## Au4V3Nb in #139
HSE06 results
remark: doubtful: the cells may be in different spin or electronic states, so their differences needn't come from the stated change
energy relative to the composition-weighted average of NbAu and VAu in their P4/mmm forms: -246.5 meV per atom

## YCuSe2 in P2/m
PET-OMat-S (machine-learned potential) results
B0: 53 GPa

## AlAuSe2 in #49
PET-OMat-S+D3(BJ) (machine-learned potential) results
Voigt–Reuss–Hill shear modulus: 14.01 GPa
Young's modulus E in the Hill approximation: 35.58 GPa
maximum zone-centre phonon frequency ω_max of the modelled cell: 426.7 cm-1
Hill-averaged Poisson ratio: 0.270

## B2 GaCo, at 6 GPa
HSE06 results
electronic DOS in a window of about ±0.2 eV centered on the Fermi energy: 0.263 states/eV per atom
Fermi velocity averaged over the Fermi surface: 6.206 10⁵ m/s

## LiAu3Y4 in #123
vdW-DF2 results
electronic DOS in a window of about ±0.2 eV centered on the Fermi energy: 0.716 states/eV per atom

## AuAg2Na3F6 in #12, +1.6% biaxial strain in the (001) plane
SevenNet-0 (machine-learned potential) results
atomic volume: 17 Å^3/atom

## TiMoWC3 in #174
HSE06 results
electronic DOS in a window of about ±0.2 eV centered on the Fermi energy: 0.541 states/eV per atom

## stannite Ag2CdGeSe4 in I-42m
HISS results
calculated band-gap energy: 1.2 eV

## CoMnZrGe in #216, -3% biaxial strain in the (001) plane
GGA-PBEsol results
atomic volume: 13 Å^3/atom

## BiLi4K2Sb in #25, -0.75% uniaxial strain along [001]
HSE06 results
a-axis length: 4.802 angstrom
cell parameter along the b axis: 7.170 angstrom
lattice constant c: 6.550 angstrom
ρ_calc: 3.215 g/cc
average distance from each atom to its closest neighbor: 2.970 angstrom
smallest first-neighbour distance of potassium: 3.489 angstrom

## rock-salt NbC in Fm-3m, -1% biaxial strain in the (110) plane
PBEsol+DMFT results
maximum PM-phase persistent d-shell moment: 0.061 μB
highest instantaneous on-site magnetic moment of the d electrons: 1.654 μB
mass enhancement m*/m: 1.057

## AlInSc4N6 in #12
r²SCAN results
a-axis length: 5.484 angstrom
cell parameter along the b axis: 9.409 angstrom
lattice constant c: 5.476 angstrom
ρ_calc: 5.059 g/cc
average distance from each atom to its closest neighbor: 2.169 angstrom
angle β between the conventional lattice vectors a and c: 109.5 degrees

## Ti2SiC in R3m
GGA-PBEsol results
elastic Debye temperature θD: 758.3 K

## ZnHg2Pb2S5 in #119, on the lattice of Cd2Hg2ZnS5
GGA-PBEsol results
remark: without LO-TO splitting
top zone-centre optical mode: 365 cm-1

## CdPb4STe4 in #166, -1.6% biaxial strain in the (0001) plane
LDA results
E_strain: 3.553 meV per atom
mean in-plane stress σ∥ (positive = tensile): -1.208 GPa

## AlGe2Sb in #122
HISS results
calculated minimum direct energy gap: 1.167 eV